First-principles data

When CdZn2SeTe2 (Cm) is calculated with r²SCAN, the CBM effective mass is 0.11 m₀.
We ran rev-vdW-DF2 on Sc$_2$Ge$_2$Te$_5$ (#164) (-2.4% uniaxial strain parallel to [0001]) (remark: doubtful) and found that its CBM effective mass is 0.44 m₀.
When LaBiSc₂O₆ (R32) is calculated with RPBE, the CBM effective mass is 0.51 m₀.
When Li$_2$IBr (#123) is calculated with LAK, the CBM effective mass is 0.39 m₀.
When SnO (#36) (under 2 GPa) is calculated with SCAN, the CBM effective mass is 0.24 m₀.
We ran GGA-PBE on HfZr$_3$S$_8$ (#1) and found that its CBM effective mass is 0.67 m₀.
When BaSrF2Cl2 (R-3m) is calculated with GGA-PBEsol, the CBM effective mass is 1.09 m₀.
We ran GGA-PBEsol on Ba2ZrTiO6 (Fm-3m) (+1.5% uniaxial strain along [110], other dimensions held) (remark: doubtful: the result may have an error that comes from the set-up or the analysis) and found that its CBM effective mass is 0.60 m₀.
When Zn$_4$HfSnO$_8$ (#10) is calculated with SCAN, the CBM effective mass is 0.27 m₀.
When Mg$_3$PSb (#156) is calculated with GLLB-SC, the CBM effective mass is 0.33 m₀.
We ran LDA on a 2D slab of GeS (isotropic in-plane strain of +2.4%) and found that its CBM effective mass is 0.53 m₀.
We ran AM05 on HfSi$_5$N$_8$ (#6) and found that its CBM effective mass is 0.92 m₀.
When beta-TaNO (P21/c) (-3.6% uniaxial strain along [001]) is calculated with GGA-PBE, the CBM effective mass is 0.88 m₀.
We ran AM05 on Pb3ZrTi2O9 (P4/mmm) and found that its CBM effective mass is 0.74 m₀.
When SrPbF$_4$ (#166) is calculated with GGA-PBE, the CBM effective mass is 0.62 m₀.
We ran LDA on cubic perovskite CsPbBr$_3$ (under 3 GPa) and found that its CBM effective mass is 0.16 m₀.
We ran GGA-PBE on Be3HgS2Se2 (R3m) and found that its CBM effective mass is 0.22 m₀.
We ran r²SCAN on fresnoite (Ba$_2$TiSi$_2$O$_8$) (+4.5% biaxial strain in (001), no Poisson relaxation) (remark: doubtful) and found that its CBM effective mass is 3.40 m₀.
When Ag2GaAlO4 (C2/m) is calculated with PBE+D3(BJ), the CBM effective mass is 0.25 m₀.
When PbCaSn2O6 (P4/mmm) is calculated with rev-vdW-DF2, the CBM effective mass is 0.22 m₀.
When Sn$_3$S$_5$Se (#156) (+1.5% uniaxial strain parallel to [0001]) is calculated with PBE+D3(BJ), the CBM effective mass is 0.38 m₀.
When cubic SrZrO3 (Pm-3m) (+3% biaxial strain in the (111) plane) is calculated with WC, the CBM effective mass is 0.47 m₀.
We ran GGA-PBE on Al$_3$GaSb$_2$As$_2$ (#42) (+0.8% (001) biaxial strain) (remark: doubtful) and found that its CBM effective mass is 0.06 m₀.
When Ba$_3$MgNb$_2$O$_9$ (#164) (under 2.5 GPa) is calculated with WC, the CBM effective mass is 0.71 m₀.
We ran GGA-PBE on LaLuAl2O6 (Imm2) and found that its CBM effective mass is 0.78 m₀.
We ran GGA-PBEsol on YScInN$_3$ (#107) (remark: doubtful) and found that its CBM effective mass is 0.28 m₀.
We ran GGA-PBE on CdZnSn2O6 (R3) (+1% biaxial strain in the (0001) plane, other dimensions held) and found that its CBM effective mass is 0.15 m₀.
When AlTaO4 (P-4m2) is calculated with rev-vdW-DF2 (remark: doubtful), the CBM effective mass is 0.82 m₀.
We ran revPBE+D3 on BaCaSn$_2$O$_6$ (#123) and found that its CBM effective mass is 0.18 m₀.
We ran r²SCAN on Sn2GeSiO8 (P1) and found that its CBM effective mass is 0.27 m₀.
We ran r²SCAN on BaSrHfTiO$_6$ (#8) (-2% uniaxial strain parallel to [001]) and found that its CBM effective mass is 0.68 m₀.
We ran r²SCAN on SnGe2O6 (C2) (-1.2% biaxial strain in the (001) plane) and found that its CBM effective mass is 0.39 m₀.